GFN1-xTB (tight binding) run on In6As5N in No. 157, under biaxial strain of -1% in the (10-10) plane (remark: without LO-TO splitting) finished: highest optical phonon frequency at Γ = 402 cm^-1